Calculated properties

| Crystal | Space group | System | Theory | Remark | Defect formation enthalpy ΔH$_{f}$ [eV] |
|---|---|---|---|---|---|
| Ru$_{7}$CoAl$_{8}$ | Cmmm | neutral Co antisite on the Ru site (site 1 of 4), vs. pure elements, 32 atoms/cell | AM05 | doubtful: it includes the strain energy of another functional's geometry | 0.04 |
| In7GaSe5S3 | P3m1 | neutral Se vacancy (site 2 of 5), 48-atom cell, from the pure elements | r²SCAN+D3(BJ) | - | 2.39 |
| RbNaZnS$_{2}$ | C2/c | neutral Rb vacancy, vs. pure elements, 30 atoms/cell | r²SCAN+D3(BJ) | - | 3.61 |
| HfTi$_{6}$Sn$_{4}$ | R$\bar{3}$m | neutral Hf vacancy, vs. pure elements, 44 atoms/cell | r²SCAN-L | doubtful: it includes the strain energy of another functional's geometry | 1.89 |
| La$_{2}$YPt$_{2}$ | P4/mbm | neutral Y antisite on the Pt site, vs. pure elements, 30 atoms/cell | PBEsol | - | 3.67 |
| RbAgSiF6 | P312 | neutral H interstitial, 27-atom cell, from the pure elements | r²SCAN | - | 0.85 |
| MoRu2Ni | P4/mmm | neutral Ni vacancy, 32-atom cell, from the pure elements | PBEsol | - | 3.07 |
| Pb$_{3}$SeTe$_{2}$ | P$\bar{1}$ | neutral Te vacancy (site 2 of 3), vs. pure elements, 24 atoms/cell | HSE06 | doubtful: it includes the strain energy of another functional's geometry | 2.34 |
| Pt3Ni5GeSi3 | Pm | neutral Ge-on-Si antisite (next to 6 Ni and 3 Pt), 24-atom cell, from the pure elements | r²SCAN+rVV10 | - | 0.77 |
| Ti2CoAl2 | I4mm | neutral Ti-on-Co antisite, 25-atom cell, from the pure elements | r²SCAN+rVV10 | - | 1.69 |
| Pt$_{5}$SSe$_{8}$Te | P3m1 | neutral Se vacancy (site 8 of 8), vs. pure elements, 45 atoms/cell | MACE-MPA-0 (machine-learned potential) | doubtful: it includes the strain energy of another functional's geometry | 1.19 |
| MgAs2O6 | P-31m | neutral As interstitial, 27-atom cell, from the pure elements | MACE-MPA-0 (machine-learned potential) | - | 5.78 |
| ScTaFe$_{4}$ | F$\bar{4}$3m | neutral Ta vacancy, vs. pure elements, 24 atoms/cell | MACE-MPA-0 (machine-learned potential) | - | 2.53 |
| Al$_{5}$PAsSb$_{3}$ | R3m | neutral As vacancy, vs. pure elements, 40 atoms/cell | SCAN | doubtful: it includes the strain energy of another functional's geometry | 4.04 |
| Pt5S2Se6Te2 | Cm | neutral Te vacancy (site 1 of 2), 30-atom cell, from the pure elements | HSE06+D3(BJ) | doubtful: it includes the strain energy of another functional's geometry | 2.57 |
| ordered In$_{0.5}$Ga$_{0.5}$Sb | R3m | neutral In antisite on the Ga site (site 1 of 2), vs. pure elements, 32 atoms/cell | HSE06 | doubtful: it includes the strain energy of another functional's geometry | 0.01 |
| In$_{4}$Al$_{3}$P$_{2}$As$_{5}$ | Cm | neutral Al vacancy (next to 1 As and 3 P), vs. pure elements, 56 atoms/cell | SOGGA | - | 3.15 |
| HfIr$_{3}$B$_{4}$ | P6$_{3}$/m | neutral B antisite on the Ir site, vs. pure elements, 32 atoms/cell | r²SCAN | - | 2.76 |
| CaSb$_{2}$S$_{4}$ | P1 | neutral S interstitial, vs. pure elements, 28 atoms/cell | r²SCAN | doubtful: it includes the strain energy of another functional's geometry | 0.66 |
| Mg$_{3}$Y$_{3}$Pt$_{2}$Cu | P31m | neutral Y vacancy, vs. pure elements, 27 atoms/cell | MACE-MPA-0 (machine-learned potential) | - | 2.76 |
| ordered Cd$_{0.875}$Hg$_{0.125}$S | P3m1 | neutral Cd vacancy (site 4 of 7), vs. pure elements, 48 atoms/cell | r²SCAN | - | 4.66 |
| La$_{5}$AgS$_{8}$ | I$\bar{4}$ | neutral Ag antisite on the La site (site 2 of 2), vs. pure elements, 28 atoms/cell | SCAN+rVV10 | doubtful: it includes the strain energy of another functional's geometry | 7.10 |
| TaC | P6$_{3}$/mmc | neutral C vacancy, 36-atom supercell, Ta-rich conditions | PBEsol | - | 1.28 |
| ZrBr$_{2}$I$_{2}$ | P$\bar{1}$ | neutral Zr vacancy, vs. pure elements, 30 atoms/cell | rVV10 | doubtful: it relaxed to a cell whose proportions differ from the given one's by over 8% | 6.93 |
| ZrTaSi | P4/nmm | neutral Zr vacancy, vs. pure elements, 24 atoms/cell | optPBE-vdW | doubtful: it includes the strain energy of another functional's geometry | 4.50 |
| ordered GaP$_{0.875}$As$_{0.125}$ | Cm | neutral Ga vacancy (site 3 of 8), vs. pure elements, 32 atoms/cell | HSE06 | doubtful: it includes the strain energy of another functional's geometry | 5.39 |
| ScInS$_{3}$ | - | neutral S vacancy (next to 2 In and 1 Sc) in a sheet, vs. pure elements, 20 atoms/cell | r²SCAN | - | 2.18 |
| MgIr$_{2}$In | P4/mmm | neutral Ir antisite on the Mg site, vs. pure elements, 32 atoms/cell | HSE06 | doubtful: it includes the strain energy of another functional's geometry | 2.29 |
| ZrTiPd | P4/mmm | neutral Ti vacancy, vs. pure elements, 54 atoms/cell | LDA | doubtful: it includes the strain energy of another functional's geometry | 3.07 |
| Zr$_{4}$IrGa | P4/mcc | neutral Zr antisite on the Ir site, vs. pure elements, 24 atoms/cell | PBEsol | - | 2.88 |
| TiNb2Al2 | P4/mbm | neutral Ti vacancy, 30-atom cell, from the pure elements | r²SCAN+SOC | - | 4.04 |
| Fe$_{3}$PtNi$_{4}$ | R$\bar{3}$m | neutral Pt antisite on the Fe site, vs. pure elements, 32 atoms/cell | PBEsol | - | -0.26 |